Task: estimate the r²SCAN result for the Mössbauer signal from 193Ir nuclei in Rh9Ir2Pd (space group #123).
Answer: electric quadrupole splitting at the iridium nucleus -0.21 mm/s

Task: estimate the r²SCAN result for the 193Ir Mössbauer spectrum of IrCu2Ga8 (space group C2/m).
Answer: electric quadrupole splitting at the iridium nucleus -0.68 mm/s, electric field gradient V_zz at Ir -3.99 ×10²¹ V/m² and EFG asymmetry (Ir) 0.81

Task: estimate the r²SCAN result for the 193Ir Mössbauer spectrum of Ir2CuB (space group Cmcm).
Answer: electric quadrupole splitting at the iridium nucleus -2.36 mm/s, electric field gradient V_zz at Ir -15.2 ×10²¹ V/m² and EFG asymmetry (Ir) 0.23

Q: What does r²SCAN give for the 193Ir Mössbauer spectrum of CaRhIrGa2 (space group P4/nmm)?
A: The electric quadrupole splitting at the iridium nucleus is -0.75 mm/s, the electric field gradient V_zz at Ir is -4.86 ×10²¹ V/m² and the EFG asymmetry (Ir) is 0.00.

Task: estimate the r²SCAN result for the Mössbauer signal from 197Au nuclei in BaAg2Au4 (space group #139).
Answer: electric quadrupole splitting at the gold nucleus -1.87 mm/s, electric field gradient V_zz at Au -16.3 ×10²¹ V/m² and EFG asymmetry (Au) 0.72

Q: What does r²SCAN give for the 197Au Mössbauer spectrum of CaAuZn (space group Imm2)?
A: The electric quadrupole splitting at the gold nucleus is 1.64 mm/s, the electric field gradient V_zz at Au is 15.4 ×10²¹ V/m² and the EFG asymmetry (Au) is 0.10.

Task: estimate the r²SCAN result for the Mössbauer signal from 197Au nuclei in Sr2AuSn (space group #123).
Answer: electric quadrupole splitting at the gold nucleus 0.28 mm/s, electric field gradient V_zz at Au 2.68 ×10²¹ V/m² and EFG asymmetry (Au) 0.00

Task: estimate the r²SCAN result for the Mössbauer signal from 193Ir nuclei in Zr5Ru4Ir (space group #123).
Answer: electric quadrupole splitting at the iridium nucleus -1.28 mm/s, electric field gradient V_zz at Ir -8.33 ×10²¹ V/m² and EFG asymmetry (Ir) 0.00

Q: What does r²SCAN give for the Mössbauer signal from 193Ir nuclei in HfTi2IrAu2Al3 (space group #38)?
A: The electric quadrupole splitting at the iridium nucleus is -2.29 mm/s, the electric field gradient V_zz at Ir is -14.7 ×10²¹ V/m² and the EFG asymmetry (Ir) is 0.26.

Q: What does r²SCAN give for the 197Au Mössbauer spectrum of Ba3SrAu4 (space group Im-3m)?
A: The electric quadrupole splitting at the gold nucleus is -0.91 mm/s, the electric field gradient V_zz at Au is -8.56 ×10²¹ V/m² and the EFG asymmetry (Au) is 0.00.

Task: estimate the r²SCAN result for the Mössbauer signal from 197Au nuclei in Ca5Au2Bi (space group #140).
Answer: electric quadrupole splitting at the gold nucleus -1.10 mm/s, electric field gradient V_zz at Au -10.4 ×10²¹ V/m² and EFG asymmetry (Au) 0.13

Q: What does r²SCAN give for the Mössbauer signal from 197Au nuclei in Ti4Au2Zn5 (space group #10)?
A: The electric quadrupole splitting at the gold nucleus is 1.95 mm/s, the electric field gradient V_zz at Au is 17.1 ×10²¹ V/m² and the EFG asymmetry (Au) is 0.67.